Computed values

Formula	Symmetry	Functional	Remark	Result
NbPSe	Immm, no. 71	DFT-r2SCAN	-	net moment 0.0 μB per atom
magnesium zirconium nitride (MgZr2N3)	I4/mmm, no. 139	DFT-r2SCAN	-	volume 12 Å³ per atom
K2P2O5F2	C2/c	r2SCAN+rVV10	without LO-TO splitting	top optical phonon 1287 cm⁻¹
lutetium silver cadmium selenide (LuAgCdSe3)	Imm2, no. 44	r2SCAN, of the electrons alone, at long wavelengths	-	birefringence 0.078; refractive index 2.975